Calculated properties

When the etch step (*N)2SiF2 + HF(g) → (*N)SiF3 + *NH (HF breaking the Si-N back bond; once the site has reacted with 1 HF) on amorphous Si3N4 with 4.3 F and 4.3 NH per nm² (at the Si that starts bonded to F at 1.58, F at 1.58, N at 1.72 and N at 1.74 Å, whose 1.72 Å bond breaks, 1.16 nm² cell) is calculated with HSE06-D3(BJ)//r²SCAN+rVV10 (remark: one patch of a glass that a learned potential made; one site of one small amorphous model; the surface is metastable, as it has a lower form), the calculated energy gap E_g of the thin slab with its surface states prior to the reaction is 5.05 eV, the E_HOMO − E_vac of the slab before reaction is -6.97 eV, the position of the slab's lowest empty level prior to reaction, with the vacuum level set to zero is -1.92 eV and the calculated electronic gap of the thin slab model at the TS geometry, counting surface states is 5.08 eV.
We ran HSE06-D3(BJ)//r²SCAN+rVV10 on the reaction O-SiH2(NEt2)* + OH → O-SiH(NEt2)* + H2O (hydrogen abstraction by a radical; following O-H* + SiH2(NEt2)2 → O-SiH2(NEt2)* + HNEt2; the grafted Si is bonded to one O of the surface) on α-cristobalite SiO2(101) with 4.9 single silanols per nm² (1.63 nm² cell) and found that its calculated initial band gap E_g of the thin slab with its surface states is 6.03 eV, its E_HOMO − E_vac of the slab before the reaction step is -6.90 eV, its slab ε_LUMO referenced to the vacuum level (before reaction) is -0.88 eV, its calculated thin-slab E_g including surface states after reaction and desorption of any gaseous byproduct is 2.90 eV, its E_HOMO − E_vac of the slab after the reaction step with any gaseous product removed is -5.31 eV and its lowest unoccupied energy level of the product slab with respect to vacuum, without any gaseous by-product is -2.41 eV.